Calculated properties

* uncovered (110) surface of TiO2 with the rutile structure, ordered monolayer of the thiol C12H23F3S (R-SH → RS* + H*, R = 12,12,12-trifluorododecyl, H* on a surface anion), packing density 2.61 molecules/nm², 1 per supercell: rev-vdW-DF2 (remark: sensitive to the slab's thickness) number of tail bonds in the gauche conformation 0 per cell, mean molecule–substrate bond count 1 per molecule, adsorbate–substrate bond distance r(S–Ti) 2.41 Å